Calculated properties

Al3V (I4/mmm), interstitial O next to a vacancy of Al, vacancy on the 4d Al site, D022 structure by PBEsol + defect scattering theory (remark: not checked against measurements; only the initial slope, as a whole at.% may add far less; may not be converged with the cell's size; it's magnetic in only some functionals) -> orientationally averaged specific residual resistivity (dilute limit) 171 μΩ cm per at.%